TM gives Cu3 S4 Zr1 (No. 215) (biaxial ε∥ = -1.5%, (001) plane) an average DOS within approximately ±0.2 eV of the Fermi level of 1.004 states/eV per atom.
SevenNet-l3i5 (machine-learned potential) gives Hf2Ti2Al3 (P6/mmm) (+3% uniaxial strain along [1-100], other dimensions held) an E(ε) − E(0) of 9.264 meV atom⁻¹ and a longitudinal stress in uniaxial tension (+) or compression (−) of 5.239 GPa.
HSE06 gives N7 Ru3 Ti2 Zr2 (No. 160) an average DOS within approximately ±0.4 eV of the Fermi level of 0.117 states/eV per atom.
HSE06+BSE gives Br1 Cd1 Cl2 Rb1 (No. 123) (+1% axial strain in the [001] direction) a refractive index at 589 nm including excitonic effects of 2.026.